formula	system	method	remark	mean bond length of O bound to 4 cations (at the polarization's negative face) [Å]	mean Bader charge of O bound to 4 cations (at the polarization's negative face) [e]	mean bond length of OH bound to 2 cations (at the polarization's negative face) [Å]	mean Bader charge of OH bound to 2 cations (at the polarization's negative face) [e]
isolated slab with 5 metal-atom layers built from bulk ferroelectric Pca21 Hf0.5Zr0.5O2 in the (111) orientation	P_s along c, interleaved Hf and Zr atomic layers, double-sided HF adsorption, 1 per side per 45 Å² cell	r2SCAN+rVV10	not checked against measurements	2.19	-1.33	2.16	-0.67